Computed values

Within DFT (r2SCAN), the (010) surface of K2Mg2Al2(OH)F11 (P212121) is found to have an ionization potential of 7.17 eV.
The (110) surface of Ga8GeAs6Te (F-43m) was studied in DFT (r2SCAN), where its ionization potential equals 5.03 eV.